formula  space group  method  result
In$_{2}$GeP$_{2}$  R3m, No. 160  r2SCAN meta-GGA  volume 25 Å³ per atom
Zn$_{3}$SiAs$_{2}$Te$_{2}$  C2, No. 5  r2SCAN+rVV10  energy of formation -0.3 eV per atom
BaGa2Te4  I-4  r2SCAN+rVV10  volume 36 Å³ per atom
InSeBr  Pmmn, No. 59  r2SCAN+rVV10  mean electron mass 0.55 electron masses